atomic Ga on a single PtSe2 sheet (1T polytype, isolated adatom) | HSE06+D3(BJ)//r2SCAN+rVV10 (remark: the same calculation in r2SCAN+rVV10 missed its lab check on metal adatoms; D3's coefficients switch near this geometry; may depend on the cell and k-mesh) | adsorption energy from the free atom (negative if bound) -1.791 eV
Os adatom on Pd(111) | r2SCAN+rVV10 (remark: this method missed its lab check on metal adatoms; functionals disagree on its spin; the slab's magnetism may be an artefact) | adsorption energy from the free atom (negative if bound) -4.874 eV
a single Pt adatom on monolayer h-BN under 1.5% of biaxial tension | HSE06+D3(BJ)//r2SCAN+rVV10 (remark: the same calculation in r2SCAN+rVV10 missed its lab check on metal adatoms) | adsorption energy from the free atom (negative if bound) -1.585 eV
single Sn adatom on TiN(111) with 1 ML of O occupying the sites of the next N layer | r2SCAN+rVV10 (remark: this method missed its lab check on metal adatoms; an idealized termination) | adsorption energy from the free atom (negative if bound) -2.983 eV
a single F adatom on bare InAs(110) | r2SCAN+rVV10 (remark: not checked against measurements) | adsorption energy from the free atom (negative if bound) -3.438 eV
Mn adatom on W(211) | GGA-PBEsol (remark: the same calculation in r2SCAN+rVV10 missed its lab check on metal adatoms) | adsorption energy from the free atom (negative if bound) -4.421 eV
single Nb adatom on 1L-WS2 | r2SCAN+rVV10 (remark: this method missed its lab check on metal adatoms; the adatom is metastable, as it's lower once it enters or rearranges the surface) | adsorption energy from the free atom (negative if bound) -2.049 eV
single Co adatom on the Ru(0001) surface whose outermost layer is one-quarter Ag | RPBE (remark: the same calculation in r2SCAN+rVV10 missed its lab check on metal adatoms; the added element's arrangement is assumed) | adsorption energy from the free atom (negative if bound) -3.742 eV